Simulation summary

crystal, system, functional, remark, water coverage [H2O per nm²]
(111) surface of non-polar orthorhombic (Pbcn) HfO2, "with water at a chemical potential of -1.0 eV from a free molecule's energy at 0 K, lowest termination found", r²SCAN+rVV10, not checked against measurements, 8.3
(111)-oriented surface of P21/c monoclinic Hf0.5Zr0.5O2, "with water at a chemical potential of -1.5 eV from a free molecule's energy at 0 K, lowest termination found", r²SCAN+rVV10, not checked against measurements, 4.1